Within DFT-HSE06, the point defect V_W⁰ in WMoS4 (tungsten molybdenum sulfide) (R3m) (calculated in a cell of 24 atoms) (remark: doubtful) is found to have a total spin moment m_s of the cell of 0.000 Bohr magnetons.